DFT results

monoclinic La<sub>3</sub>Sc<sub>3</sub>As<sub>2</sub>S [Cm]; BEEF-vdW; heat of formation -1.1 eV atom⁻¹
B4P2AsSb [Pmm2], neutral B-on-P antisite, 32-atom cell; r²SCAN+rVV10; computed largest energy gap near the Fermi level 0.577 eV; computed energy gap between occupied and unoccupied states 0.000 eV
Sr3MgP [Pm-3m]; LDA; average DOS within approximately ±0.4 eV of the Fermi level 0.920 states/eV per atom
Ti4N2PSb [P-6m2], C substituting for P, 1 in 4; r2SCAN; average DOS within approximately ±0.4 eV of the Fermi level 0.563 states/eV per atom
CaMo2O4 [Imma], W substituting for Mo, 1 in 8; GAM (remark: doubtful: it includes the strain energy of another functional's geometry); substitution energy 1.2 eV
triclinic NaAgCl<sub>6</sub> (sodium silver chloride) [P-1], neutral missing Cl atom (VCl) (3-fold site), periodic cell with 32 atoms; BEEF-vdW; net μ<sub>spin</sub> per cell 1.002 μB; maximum local spin moment 0.296 μB
delta-Pd<sub>2</sub>Al<sub>3</sub>(11-20) surface, 4.2 Å thin film; r2SCAN; surface formation energy 1.5 J/m^2
L12 ZrAl3 [Pm-3m], (111) surface, 11.8 Å film; PBEsol; E<sub>vac</sub> − E<sub>F</sub> 4.5 eV; vs measured: ZrAl3 (phase not stated): work function 3.31 eV (1400 K, approximate)
In3Al2N3P2 [Cm], neutral In vacancy (site 3 of 3), 30-atom cell; PBEsol (remark: doubtful: the moment doesn't fit the electron count, so bands are partly filled on this k-mesh); net μ<sub>spin</sub> per cell 0.833 μB; maximum local spin moment 0.241 μB
monoclinic Sn<sub>5</sub>Ge<sub>9</sub>Si<sub>2</sub> [Cm], neutral missing Sn atom (VSn) (site 2 of 5), 48-atom simulation cell, with respect to the elemental phases; r2SCAN (remark: doubtful); formation energy 0.2 eV
monoclinic BaPbSrCaTe<sub>4</sub> [P2/m]; rev-vdW-DF2 (remark: doubtful: it includes the strain energy of another functional's geometry); heat of formation -1.4 eV atom⁻¹
WMoS4, neutral S-on-Mo antisite in a sheet, 24-atom cell; r2SCAN; electron affinity χ 5.0 eV
cubic Al<sub>5</sub>Se<sub>8</sub> (aluminum selenide) [F-43m]; TM (remark: doubtful: it includes the strain energy of another functional's geometry); heat of formation -0.8 eV atom⁻¹
LiAlMo2O8 [P-1]; r²SCAN0; computed largest energy gap near the Fermi level 6.397 eV; computed energy gap between occupied and unoccupied states 6.397 eV
rhombohedral Sn<sub>2</sub>PtSe<sub>6</sub> (tin platinum selenide) [R-3], 2D form, 1 monolayer; HSE06; electron affinity χ 4.5 eV
hexagonal Sc<sub>6</sub>MoAs<sub>2</sub> (scandium molybdenum arsenide) [P-62m], (10-10) surface plane, 12.6 Å thin film; WC (remark: doubtful: it includes the strain energy of another functional's geometry); surface formation energy 1.2 J/m^2